Calculated properties

Fe$_2$InO$_4$ (C2/m)
functional: r2SCAN+U
elastic constant (C44): 65.7 GPa
elastic constant (C55): 63.3 GPa
elastic constant (C66): 48.1 GPa
elastic constant (C15): 15.3 GPa
elastic constant (C25): -5.0 GPa
elastic constant (C35): -2.0 GPa